DFT results

formula	space group	functional	result	observed
tetragonal Mn4Fe2Ga3	I4/mmm	r2SCAN	density 7.32 g/cm³; energy above competing phases 78 meV/atom; cohesive energy 3.52 eV/atom; states at Fermi level 0.69 per eV per atom	-
Li4CdO3	R-3m	r2SCAN	density 4.20 g/cm³; energy above competing phases 1 meV/atom; cohesive energy 3.79 eV/atom	-
V4AlC3 MAX phase	P63/mmc	r2SCAN	density 5.33 g/cm³; energy above competing phases 13 meV/atom; cohesive energy 6.25 eV/atom; states at Fermi level 0.39 per eV per atom	density 5.16 g/cm³ (theoretical density from lattice parameters)
orthorhombic MgSiAsP	I2_12_12_1	r2SCAN+rVV10	density 3.00 g/cm³; energy above competing phases 4 meV/atom; cohesive energy 3.77 eV/atom	-
orthorhombic SrAg10Al2	Immm	r2SCAN	density 8.28 g/cm³; energy above competing phases 32 meV/atom; cohesive energy 3.00 eV/atom; states at Fermi level 0.30 per eV per atom	-
Sr3MnTiO7	Cmcm	r2SCAN	density 5.32 g/cm³; energy above competing phases -7 meV/atom; cohesive energy 5.83 eV/atom	-
PdAg2	P-3m1	revTPSS	density 11.28 g/cm³; states at Fermi level 0.40 per eV per atom	-
orthorhombic La5AsS4	Immm	r2SCAN	density 5.65 g/cm³; energy above competing phases 4 meV/atom; cohesive energy 5.76 eV/atom; states at Fermi level 0.50 per eV per atom	-
orthorhombic RbOH	Cmc2_1	r2SCAN	density 3.61 g/cm³; energy above competing phases -194 meV/atom; cohesive energy 3.38 eV/atom	RbOH (P21/m): density 3.203 g/cm³ (284 K)
tetragonal BiSc4Te3	I4/mmm	r2SCAN+rVV10	density 6.27 g/cm³; energy above competing phases 56 meV/atom; cohesive energy 4.55 eV/atom; states at Fermi level 0.62 per eV per atom	-
rhombohedral LaMg2Ni9	R-3m	r2SCAN	density 7.39 g/cm³; energy above competing phases 8 meV/atom; cohesive energy 4.30 eV/atom; states at Fermi level 0.67 per eV per atom	density 7.11 g/cm³
Zr3Pd4Sb4	I-42m	r2SCAN	density 7.81 g/cm³; energy above competing phases -89 meV/atom; cohesive energy 4.79 eV/atom	-
MgZrN2	I41/amd	r2SCAN	density 5.21 g/cm³; energy above competing phases -112 meV/atom; cohesive energy 5.85 eV/atom	-
orthorhombic Cu2MgSiSe4	Pmn2_1	r2SCAN	density 4.68 g/cm³; energy above competing phases 14 meV/atom; cohesive energy 3.68 eV/atom	density 4.676 g/cm³ (orthorhombic, single crystal, calculated from X-ray cell)
anti-ReO3-type Na3N	-	r2SCAN	density 1.32 g/cm³; cohesive energy 1.81 eV/atom; states at Fermi level 0.107 per eV per atom	-
MgNiGe	Pnma	r2SCAN	density 5.77 g/cm³; energy above competing phases -9 meV/atom; cohesive energy 3.77 eV/atom; states at Fermi level 0.39 per eV per atom	-
sudburyite (PdSb)	P63/mmc	r2SCAN	density 9.19 g/cm³; energy above competing phases -33 meV/atom; cohesive energy 3.75 eV/atom; states at Fermi level 0.41 per eV per atom	density 9.37 g/cm³ (sudburyite, directly measured)
orthorhombic ThNi2Al	Pmma	r2SCAN	density 9.00 g/cm³; energy above competing phases 48 meV/atom; cohesive energy 5.23 eV/atom; states at Fermi level 0.62 per eV per atom	-
Ti3TaIn2C2	P3m1	r2SCAN	density 7.96 g/cm³; energy above competing phases 2 meV/atom; cohesive energy 5.99 eV/atom; states at Fermi level 0.34 per eV per atom	-
hexagonal Li2Pd	P6/mmm	r2SCAN	density 4.81 g/cm³; energy above competing phases -23 meV/atom; cohesive energy 2.76 eV/atom; states at Fermi level 0.23 per eV per atom	-
orthorhombic CeNd2Os2	Immm	PBEsol	density 11.56 g/cm³; energy above competing phases 0 meV/atom; states at Fermi level 1.01 per eV per atom	-
orthorhombic CaAl2O4	C222_1	r2SCAN	density 2.89 g/cm³; energy above competing phases 90 meV/atom; cohesive energy 6.18 eV/atom	CaAl2O4 (P21/c): density 2.981 g/cm³ (298 K)
rhombohedral Mn4Co5Ga	R-3m	r2SCAN	density 8.30 g/cm³; cohesive energy 4.10 eV/atom; states at Fermi level 0.70 per eV per atom	-
orthorhombic La2MoO6	P2_12_12_1	r2SCAN	density 5.77 g/cm³; energy above competing phases 43 meV/atom; cohesive energy 6.53 eV/atom	-